non-crystalline In–Ga–Zn oxide with [In]:[Ga]:[Zn] = 1:2:1, O atom (bonded to 2 In, 1 Ga and 1 Zn; 3.61 Å from the defect) at an O vacancy holding one H (charge -1; as H on metal; the missing O was bonded to 2 In and 1 Ga; nearest metals Ga at 1.6 Å, In at 1.9 Å, In at 2.3 Å, In at 3.2 Å and Zn at 3.3 Å) by r²SCAN (remark: not checked against measurements; a learned potential made the glass; metals trap two of the electrons, and in HSE06 such forms are almost never as stable as charge +1; without the cell's charged background, about 0.2 eV higher per unit of positive charge; with the core hole its sign may differ) -> O 1s binding energy shift without final-state effects, relative to the O average in the defect-free film -0.05 eV, initial-state chemical shift of the O 1s XPS binding energy from the same atom's defect-free value -0.06 eV